HfZrO4 (space group P-4m2), +3.38% shear strain between [110] and [001] by GLLB-SC => theoretical band gap 7.4 eV
Zn₂HgMgS₄ (space group P3m1) by PET-OMat-S (machine-learned potential) => lowest optical phonon at the zone centre (negative if imaginary) 35.25 cm⁻¹
ScBaSiH (space group P3m1), at the lattice parameters of BaAlSiH by GGA-PBEsol => lowest optical phonon at the zone centre (negative if imaginary) 135.4 cm⁻¹
Al₄Ni₃Co (space group P4/mmm), P = 1.5 GPa by GGA-PBEsol => density of states within about 0.2 eV of the Fermi level 0.469 states/eV per atom
Hf₂SiN₄ (space group R3m) by GGA-PBE => volume 12 Å³ per atom
ScSbSe2Te, sheet, +2% biaxial strain in its plane by DFT-LDA => mean distance to the nearest neighbour 2.778 Å, height between the outermost atoms 6.527 Å, shortest distance from Sc to its first shell of neighbours 2.789 Å, longest distance from Sc to its first shell of neighbours 2.813 Å
NaNO2 (space group Imm2), +2% uniaxial strain along [010] by GGA-PBE => static dielectric constant 6 [measured: unstrained NaNO2 (Imm2): static permittivity = 8 (single crystal, 300 K, largest value)]
Ga₇P₆As (space group R3m) by GGA-PBEsol => volume 20 Å³ per atom
alpha-AlTi₃C₂ by r²SCAN => volume 13 Å³ per atom
CaCuMnF6 (space group P-31c) by r²SCAN => net magnetic moment 0.4 μB per atom
Li2NbOsO6 (space group R3), -2.4% biaxial strain in the (0001) plane by GGA-PBE => theoretical band gap 0.0 eV
Pt₅Ca (space group P6/mmm) by DFT-LDA => density of states within about 0.2 eV of the Fermi level 0.574 states/eV per atom
NiCo₂Si₆ (space group I4/mmm), (100)-plane biaxial strain: +1% by PET-OMat-S (machine-learned potential) => volume 13 Å³ per atom
BiSbSeTe2 (space group C2/m), C2/m order with 67% unlike pairs by HSE06@PBE (remark: doubtful: the step to a band edge, which was taken from another method's bands, may not hold here) => theoretical band gap 0.0 eV
CdZnS2 (space group R3m) by HSE06@PBE => theoretical band gap 2.4 eV
MoTiCr2N4 (space group P2/m) by MACE-MPA-0 (machine-learned potential) => shear modulus (Hill average) 78.96 GPa, Young's modulus (Hill average) 212.4 GPa, Poisson's ratio (Hill average) 0.345, longitudinal speed of sound in a polycrystal 6.920 km/s, transverse speed of sound in a polycrystal 3.369 km/s, elastic Debye temperature 540.4 K
Bi₃AlGa₂ (space group P3̄m1) by PBE+D3(BJ) => theoretical band gap 0.0 eV
SiTeO₄ (space group Cmmm) by GGA-PBE => hole mass (harmonic mean over directions) 0.500 m_e, shear modulus (Hill average) 86.18 GPa, Young's modulus (Hill average) 224.6 GPa, Poisson's ratio (Hill average) 0.303, longitudinal speed of sound in a polycrystal 7.511 km/s, transverse speed of sound in a polycrystal 3.992 km/s
MnFeTe2 (space group P-3m1) by GGA-PBE => net magnetic moment 1.2 μB per atom
rutile MgF₂, (001)-plane biaxial strain: -2% by GGA-PBEsol => mean electronic relative permittivity 2.040, long-wavelength refractive index (mean over directions) 1.428, birefringence (extraordinary less ordinary index) 0.017 [measured: unstrained MgF2 (P42/mnm): size of the birefringence = 0.012 (single crystal, at 589.3 nm); unstrained MgF2 (rutile, P42/mnm): electronic permittivity = 1.9; unstrained MgF2 (tetragonal, P42/mnm): refractive index = 1.38 (anisotropic)]
Zr2N2O (space group I4/mmm) by GGA-PBE => bulk modulus 148 GPa
SnSTe, 2D form, at the lattice parameters of MoSTe by GGA-PBE (remark: doubtful) => work function 5.5 eV
ZnCdMg₄As₄ (space group Pm) by GGA-PBE (remark: doubtful) => mean electron effective mass 0.20 electron masses
TiMg₂GeO₆ (space group R3) by MACE-MPA-0 (machine-learned potential) => elastic constant C44 69.95 GPa
ZnGePAs (space group I2₁2₁2₁), +2% axial strain along [010] at fixed cross-section by GGA-PBE => mean distance to the nearest neighbour 2.419 Å, shortest distance from Ge to its first shell of neighbours 2.393 Å, longest distance from Ge to its first shell of neighbours 2.474 Å
CdGeN₂ (space group P3m1), (0001)-plane biaxial strain: +3% by WC => density of states within about 0.2 eV of the Fermi level 0.165 states/eV per atom, mean Fermi velocity 1.770 10⁵ m/s
SnHfZn₂O₆ (space group R3) by GGA-PBE => lowest optical phonon at the zone centre (negative if imaginary) 40.65 cm⁻¹
YN (space group P6₃/mmc) by WC => energy relative to the rocksalt structure 133.9 meV/atom
Ga₃Sc₄BN₈ (space group Pm) by PET-OMat-S (machine-learned potential) => volume 12 Å³ per atom
B2 ZrRu (space group Pm-3m) by SevenNet-0 (machine-learned potential) (remark: without LO-TO splitting) => highest zone-center phonon frequency 75 cm⁻¹
GeSSe (space group P3m1), (0001)-plane biaxial strain: -2.4% by PBE+D3 => volume 21 Å³ per atom
ScTaO4 (space group P-4m2), at 8 GPa by PW91 => theoretical band gap 2.6 eV